With PBE, we obtain for orthorhombic bismuth(III) fluoride (space group Pnma, orthorhombic) ((001) plane strained biaxially by -4.5%, remaining dimensions unchanged) a computed smallest direct gap of 4.811 eV.